Simulation summary

| compound | space group | case | method | remark | result |
|---|---|---|---|---|---|
| terbium hydride (TbH2) | #225 | -2.25% (111) biaxial strain | CHGNet 0.3.0 (machine-learned potential) | not the ground state | total energy per atom referenced to zero strain 5.118 meV per atom; ⟨σ∥⟩ (tension positive) -3.339 GPa |
| ordered Mg0.25Zn0.75O | #160 | +1% axial strain in the [1-100] direction | PET-OMat-S (machine-learned potential) | - | total energy per atom referenced to zero strain 0.479 meV per atom; uniaxial stress σ (positive in tension) 1.249 GPa |
| Ruddlesden–Popper Sr3Co2O5Cl2 | - | +2% (001) biaxial strain | MACE-MPA-0 (machine-learned potential) | - | total energy per atom referenced to zero strain 5.163 meV per atom; ⟨σ∥⟩ (tension positive) 2.608 GPa |
| rock-salt MgO | - | +2.4% (001) biaxial strain, out-of-plane dimension fixed | PET-OMAD-S+D3(BJ) (machine-learned potential) | - | total energy per atom referenced to zero strain 12.70 meV per atom; ⟨σ∥⟩ (tension positive) 8.649 GPa |